Calculated properties

We ran r²SCAN on 6H-ZnS [P63mc] (+3% uniaxial strain along [11-20]) and found that its electron effective mass is 0.19 m_e. In the lab, unstrained ZnS (phase not stated) shows an electron mass of 0.28 m_e (300 K).
We ran GGA-PBEsol on Ge3AsO4F3 [R3] (at 2 GPa) and found that its electron effective mass is 1.00 m_e.
When Sr2AsBr [R-3m, #166] is calculated with BEEF-vdW, the electron effective mass is 0.25 m_e.
We ran r²SCAN on CsNaO2 [C2/c] and found that its electron effective mass is 0.74 m_e.
We ran GGA-PBEsol on CuLiRbAs [P2_1/m, #11] and found that its electron effective mass is 0.29 m_e.
When AgCsS3 [C2/c, #15] (+2% biaxial strain in the (001) plane, other dimensions held) is calculated with GGA-PBEsol, the electron effective mass is 0.47 m_e.
When Al2Se3S2 [Cm] (-1% uniaxial strain along [010]) is calculated with optB88-vdW, the electron effective mass is 0.61 m_e.
We ran rVV10 on C2Cl4N3P [Cmcm, #63] (at 0.5 GPa) (remark: doubtful) and found that its electron effective mass is 3.28 m_e.
We ran mBJ on Zn5SeTe4 [Cm] (+1% uniaxial strain along [001]) and found that its electron effective mass is 0.17 m_e.
When K4InBrCl4 [Cm] (+2.4% biaxial strain in the (001) plane, other dimensions held) is calculated with GGA-PBEsol (remark: doubtful), the electron effective mass is 0.65 m_e.
When CdF2 [Pnma] (+2% biaxial strain in the (010) plane) is calculated with GGA-PBEsol, the electron effective mass is 0.33 m_e. Experiment gives unstrained CdF2 (Fm-3m) an electron mass of 0.4 m_e.
When NbAlSr2O6 [Fm-3m, #225] is calculated with GLLB-SC, the electron effective mass is 1.16 m_e.
We ran rev-vdW-DF2 on Bi2Ag2Pb2Se3S3 [Pm, #6] and found that its electron effective mass is 0.27 m_e.
When ordered Cs0.75Na0.25S [Immm, #71] is calculated with AM05, the electron effective mass is 0.56 m_e.
We ran GGA-PBEsol on ZnNaP [P-6m2, #187] and found that its electron effective mass is 0.40 m_e.
When CuYTe2 [C2/m, #12] is calculated with SCAN, the electron effective mass is 0.52 m_e.
We ran HLE17 on C3H9ClSn [P2_1/m, #11] and found that its electron effective mass is 0.84 m_e.
We ran HSEsol on Cs2LuScSe4 [R-3m] and found that its electron effective mass is 0.47 m_e.
We ran HSE on Ga2BaSe2Te2 [Cccm, #66] and found that its electron effective mass is 0.34 m_e.
We ran GGA-PBEsol on CsTaCl6 [C2/m] and found that its electron effective mass is 1.54 m_e.
We ran r2SCAN+D3(BJ) on O [C2/m] (at 6 GPa) and found that its electron effective mass is 1.17 m_e.
When Cd2Sn2SiO8 [C2/m] is calculated with r²SCAN, the electron effective mass is 0.25 m_e.
We ran v2-sregTM on SNF3 [Pnma, #62] (at 6 GPa) and found that its electron effective mass is 0.70 m_e.
When RhAgNa2Cl6 [Fm-3m, #225] is calculated with SCAN, the electron effective mass is 0.44 m_e.
We ran GGA-PBEsol on rosiaite-type PbSb2O6 (-0.75% uniaxial strain along [1-100]) and found that its electron effective mass is 0.40 m_e.
We ran r2SCAN+rVV10 on Tl4SrBaS4 [P2/m, #10] (remark: doubtful) and found that its electron effective mass is 0.50 m_e.
When Sr6SnO8 [Fm-3m] is calculated with GGA-PBEsol, the electron effective mass is 0.38 m_e.
We ran DFT-LDA on SrSbS4 [P-1] and found that its electron effective mass is 0.53 m_e.
When C4H6N2O4 [P-1, #2] (at 2 GPa) is calculated with HSE06+D3(BJ), the electron effective mass is 3.96 m_e.
When Ge2TeS3 [C2] (+0.5% uniaxial strain along [010]) is calculated with TASK, the electron effective mass is 1.06 m_e.
When Ag2PbC2O6 [P-3, #147] (on the lattice of CaAg2C2O6) is calculated with rev-vdW-DF2, the electron effective mass is 1.38 m_e.
We ran DFT-LDA on ZrP2O6F2 [P-3m1, #164] and found that its electron effective mass is 0.98 m_e.